Simulation summary

At the LAK on r2SCAN geometries level, an O atom (bonded to 2 In and 2 Zn; 3.20 Å from the defect) at an O vacancy (charge +2; the missing O was bonded to 1 In and 2 Ga; nearest metals Ga at 2.1 Å, In at 2.2 Å, Ga at 2.4 Å, Zn at 3.0 Å and Ga at 3.0 Å) in a-InGaZnO$_{4}$ model prepared by cooling at 270 K/ps (remark: such values missed their lab check; a learned potential made the glass; includes a lasting rearrangement of the glass) shows a ¹⁷O QCC (C_Q) of 1.48 MHz.